DFT results

Ag5In2Sn2 (P-1) by optPBE-vdW → theoretical bandgap energy 0.00 eV